Computed values

NaLi2Sb [Fm-3m] / hybrid DFT (HSE06) / total magnetic moment per atom: 0.0 μB per atom
LiNi5Si2 [R-3m] / DFT (r2SCAN) / density: 7.14 g/cm3 / E_hull (compound itself excluded from the hull): 29 meV atom⁻¹ / crystal binding energy relative to isolated atoms: 4.70 eV/atom / density of states at the Fermi level: 0.59 per eV per atom
YInSe2Br2 [Pmm2] / DD-r2SCANH with spin-orbit coupling / theoretical electronic band gap: 2.2 eV
MnMo2O4 [R-3m] / r2SCAN+U / current spin polarization P (maximized over direction): 0.0 % / largest altermagnetic band splitting: 0.00 eV / average altermagnetic (AM) splitting of opposite-spin bands: 0.000 eV
KNaCr2Te4 [Imma] / DFT (r2SCAN) / ΔEf: -0.7 eV/atom
LaHBr2 [P63/mmc] / HSE06+D3 / ΔEf: -1.8 eV/atom
CsRbPdI4 [I-4m2] / r2SCAN+rVV10 / volume per atom: 47 Å3/atom
Li5Fe3S6 [Cm] / DFT (r2SCAN) / largest site-resolved magnetic moment: 3.41 Bohr magnetons / μ0M: 0.00 T / magnetic energy difference ΔE = E_other − EFM (lowest-energy other order): -114 meV per magnetic atom
Ti3Co6Ge2As [I4/mmm] / DFT (r2SCAN) / density: 8.09 g/cm3 / E_hull (compound itself excluded from the hull): 90 meV atom⁻¹ / crystal binding energy relative to isolated atoms: 4.88 eV/atom / density of states at the Fermi level: 0.14 per eV per atom
LuFeO3 [Fddd] / r2SCAN+U / density: 7.24 g/cm3 / E_hull (compound itself excluded from the hull): 135 meV atom⁻¹; vs observed: LuFeO3 (Pnma): density 8.46 g/cm³ (single crystal, X-ray density, X-ray diffraction)
U5SiSb3 [P63/mcm] / DFT-PBE / theoretical electronic band gap: 0.0 eV
K3VS4 (potassium tetrathiovanadate) [I-43m] / DFT-PBE / ΔEf: -1.1 eV/atom